First-principles data

Q: What does TM give for Se substituting for I (site 2 of 3) in Ti2BrI5 (Amm2) (1 in 20) (remark: doubtful: it includes the strain energy of another functional's geometry)?
A: The substitution energy is -0.54 eV.

Task: estimate the OFR2 result for SrPdP (#187) (remark: doubtful: it includes the strain energy of another functional's geometry).
Answer: formation energy -1.05 eV/atom

Q: What does HSE06 give for the Pd4Au3 (001) surface (#71) (slab thickness = 9.9 Å)?
A: The work function is 4.90 eV.

Q: What does PBEsol give for the Nb2Se (100) surface (#12) (slab thickness = 13.9 Å)?
A: The density of states within about 0.2 eV of the Fermi level is 0.528 states/eV per atom.

Q: What does HSE06 give for the (11-20) surface of MgCd3STe3 (R3m) (6.7 Å film)?
A: The calculated smallest direct gap is 2.508 eV.

Q: What does HSE06 give for the Cd2ZnS2Te (010) surface (#44) (slab thickness = 4.2 Å)?
A: The mean distance to the nearest neighbour is 2.430 Å, the distance between the film's outermost nuclei is 5.669 Å and the shortest distance between two atoms is 2.333 Å.

Task: estimate the optB88-vdW result for Nb9Bi2S16 (#8) (close dopant pair) (remark: doubtful: it includes the strain energy of another functional's geometry).
Answer: interaction energy of the pair (negative for attraction) 0.114 eV

Q: What does r2SCAN+rVV10 give for the point defect v_Ni (q = 0) (site 4 of 4) in MgZr3Ni8 (#8) (36-atom cell, chemical potentials of the pure elements)?
A: The formation energy is 2.46 eV.

Q: What does HSE06+D3 give for a sheet of MgI2 (#156) (1-layer-thick film)?
A: The ionization energy is 7.08 eV.

Q: What does rev-vdW-DF2 give for a sheet of TiOCl (#59) (2L)?
A: The density of states within about 0.2 eV of the Fermi level is 0.531 states/eV per atom.

Q: What does r2SCAN+D3(BJ)-ATM give for the Rb2VCl3F (100) surface (#71) (slab thickness = 4.2 Å) (remark: not the ground state)?
A: The surface energy is 0.38 J/m2.

Q: What does vdW-DF3-opt2 give for Hf3Te2 (I4/mmm)?
A: The volume is 24.3 Å³/atom.